First-principles data

At the PBEsol level, Co3Ga (Pm-3m) (-1% biaxial strain in the (001) plane) shows an element-resolved orbital moment for the most magnetic element of 0.084 μ_B, a total energy per atom referenced to zero strain of 0.758 meV per atom and an average in-plane stress (tensile positive) of -1.143 GPa.